{"compound": "ordered Ta0.5Nb2.5Fe", "space_group": "I4/mmm", "method": "DFT (LDA)", "density of states within about 0.2 eV of the Fermi level [states/eV per atom]": 0.831, "spin polarisation near the Fermi level [%]": 4.11, "largest spin moment on one atom [μB]": 0.567}
{"compound": "TaNb2Mo5", "space_group": "I4/mmm", "system": "-1.5% biaxial strain in the (001) plane", "method": "hybrid DFT (HSE06)", "density of states within about 0.2 eV of the Fermi level [states/eV per atom]": 0.444, "energy relative to the unstrained cell [meV/atom]": 12.35, "mean in-plane stress, positive in tension [GPa]": -8.191}
{"compound": "Cu2Au2La", "space_group": "I4/mmm", "method": "DFT (r2SCAN)", "density of states within about 0.2 eV of the Fermi level [states/eV per atom]": 0.419, "Drude plasma energy (mean over directions) [eV]": 4.923, "Drude plasma energy (in the basal plane) [eV]": 4.934, "Drude plasma energy (along c) [eV]": 4.902, "resistivity times mean free path, ρλ (mean over directions) [10⁻¹⁶ Ω m²]": 14.44, "resistivity times mean free path, ρλ (in the basal plane) [10⁻¹⁶ Ω m²]": 14.60}
{"compound": "Ca2SrSi", "space_group": "P4/mmm", "system": "cell parameters taken from SrCa2Ga", "method": "DFT (r2SCAN)", "density of states within about 0.2 eV of the Fermi level [states/eV per atom]": 0.829, "mean Fermi velocity [10⁵ m/s]": 3.944, "Drude plasma energy (mean over directions) [eV]": 3.725, "Drude plasma energy (in the basal plane) [eV]": 3.697, "Drude plasma energy (along c) [eV]": 3.780, "resistivity times mean free path, ρλ (mean over directions) [10⁻¹⁶ Ω m²]": 18.90}